Formula, Theory, Remark, Distance to the nearest Rh atom (at the easiest hop's saddle) [Å], Height above the clean surface's outermost atom (at the easiest hop's saddle) [Å], Bader charge (at the easiest hop's saddle) [e], Magnitude of its Hirshfeld spin moment (at the easiest hop's saddle) [μB]
individual W adatom on Rh(111) in the presence of 0.25 ML of coadsorbed O, PBEsol, a lower site may have been missed; the added element's arrangement is assumed, 2.25, 0.36, 0.88, 0.00